First-principles data

Compound, System, Method, Height of H above the clean surface's top atoms [Å], Distance from H to the nearest Al [Å], Distance from H to the nearest Ti [Å], Bader charge of H [e]
atomic H on the Al-terminated γ-TiAl(110) surface, "indices of the four-atom cell, 1.5 H atoms/nm², most stable site", rev-vdW-DF2, 0.02, 1.88, 1.91, -0.81